First-principles data

Formula	System	Functional	Remark	ΔE$_{seg}$ (reference: same defect in bulk TiSi$_{2}$, negative = segregation favored) [eV]
diffusion of the interstitial C along the coincidence interface of C54 TiSi2(001) with Ru(0001)	matched at 1:3 surface cells, rotated by 29.9°, Ru strained by 2% and 1.4%, with a the shortest axis and c the longest	RPBE	the same calculation in r2SCAN missed its lab check; an idealized interface	-0.66
diffusion of the pair of substitutional Cl and a vacancy on Si sites along the (011) twin boundary in C54 TiSi2	a shortest, c longest	GGA-PBEsol	not checked against measurements	-1.01